Simulation summary

- TaRhGa in P-62m, no. 189: DFT-r2SCAN volume 15 Å³ per atom
- In3Sb2Te in Immm, no. 71: Meep, on r2SCAN+rVV10 wire-grid extinction ratio at 193 nm 12.5 dB, wire-grid transmittance at 193 nm 27 %
- LaY3S6 in P2_1/m, no. 11: AMSET without the carriers' screening of phonons (r2SCAN's bands fitted to HSE06's, with spin-orbit coupling) mobility of electrons at 900 K by AMSET 5 cm²/(V s), peak power factor with electrons at 900 K by AMSET 3.0 μW/(cm K²), Seebeck coefficient with 10¹⁹ electrons per cm³ at 900 K by AMSET -383 μV/K, peak figure of merit with electrons at 900 K for an assumed lattice 0.24, mobility of electrons at 900 K by AMSET along the second-best axis 4 cm²/(V s), rate at which polar phonons scatter electrons in the pure crystal at 900 K 425.1 per ps
- SnMoO2 in C2/m: r2SCANh formation energy -1.4 eV per atom
- NiCu2Zn in P4/mmm, no. 123: phonons alone in r2SCAN, at 300 K mean free path of electrons at 300 K in r2SCAN 29.5 nm
- Ge2SiS6 in Ibam, no. 72: r2SCANh net magnetic moment 0.0 μB per atom
- CoRu7 in P-6m2, no. 187: DFT-r2SCAN formation energy 0.1 eV per atom
- Y2ZrN3 in C2/m, no. 12, (131) surface plane: DFT-r2SCAN work function 1.7 eV
- Cu2InGaS4 in I-42m, no. 121: r2SCANh calculated least direct gap 1.30 eV, calculated band gap with spin-orbit coupling 1.28 eV, density 4.61 g/cm³, energy above competing phases 3 meV/atom
- Ba4Nb25O40 in P2/m, no. 10: DFT-r2SCAN volume 13 Å³ per atom
- Ni7Ge4 in Imm2: DFT-r2SCAN shear modulus 60 GPa, Young's modulus 163 GPa
- chalcopyrite magnesium germanium arsenide, temperature: 900, carriers: electrons, doping: 19: DFT-r2SCAN rate at which polar phonons scatter electrons in the pure crystal at 900 K 54.3 per ps, electrons' deformation potential 5.6 eV, electronic permittivity, as AMSET was given it 9.9
- AgCuZnGeTe4 in I-4, no. 82, carriers: electrons: DFT-HSE06 electron mass in HSE06, in the lightest direction 0.28 mₑ, electron mass in HSE06, in the heaviest direction 0.28 mₑ, assured density-of-states mass of the electrons in HSE06 0.10 mₑ, complexity factor of the electrons in HSE06 2.1, assured complexity factor of the electrons in HSE06 0.8, least vertical distance from the electrons' band to the next, near its edge, in HSE06 1.38 eV
- Y3Ni2Ge3 in Cmcm, no. 63: DFT-r2SCAN net magnetic moment 0.0 μB per atom
- Hg2ZnS3 in Cc, no. 9, temperature: 300: Boltzmann equation in r2SCAN+rVV10 mean lattice thermal conductivity at 300 K by the Boltzmann equation in r2SCAN 0.50 W/(m K), lattice thermal conductivity in r2SCAN with dispersion forces at 300 K in the worst direction 0.393 W/(m K), ratio of the best direction's lattice thermal conductivity to the worst's at 300 K by the Boltzmann equation in r2SCAN 1.73, mean width of the phonons, as a share of their frequency, at 300 K by the Boltzmann equation in r2SCAN 6.51 %, share of the lattice thermal conductivity that is tunnelling between modes at 300 K by the Boltzmann equation in r2SCAN 31.32 %
- Sc4TaN5 in Immm, no. 71: Eliashberg theory (on r2SCAN's linear response, with PBEsol's spin-orbit correction) coherence length without defects in r2SCAN, with any correction for spin-orbit coupling 80 nm, product of λ and the phonons' mean square energy in r2SCAN, with any correction for spin-orbit coupling 922 meV², logarithmic mean energy of the phonons that couple in r2SCAN, with any correction for spin-orbit coupling 19.7 meV